{"formula": "interstitial F in amorphous Ga-Zn oxide (Ga:Zn = 2:1)", "case": "at a site where it rests at charge -1 as a fluoride ion, with F bonded to Ga at 1.96 Å, Zn at 1.99 Å, Fermi level at the conduction band minimum, against ½F2", "xc": "DD-PBE0", "remark": "a learned potential made the glass; not checked against measurements; one site in one model", "energy required to form the defect in charge state -1 [eV]": -3.96}
{"formula": "SiCl on Si-terminated TiSi(210) (b < c < a setting)", "xc": "optB88-vdW//rev-vdW-DF2", "remark": "the same calculation in rev-vdW-DF2 missed its lab check", "E_form (ref. SiH4(g), HCl(g), H2(g)) [eV]": -1.17}